Simulation summary

Compound  Symmetry  Method  CIE L*  Color coordinate a*  b*  Chroma (C*_ab)
La2Ir3CuGa4  P-4m2  DFT-r2SCAN  79  -3  1  4